Simulation summary

compound; symmetry; system; method; surface formation energy [J m-2]
Ti4AlBi2(100) surface; I4/mcm; Ti termination above Bi; r2SCAN meta-GGA; 1.34